1. diamond cubic Si (Fd-3m), Pd interstitial (Pd(i)), neutral: HSE06 shortest Pd–Si distance around Pd (×4) 2.45 Å, interatomic distance r between Pd and its 5th–10th closest Si atoms 2.74 Å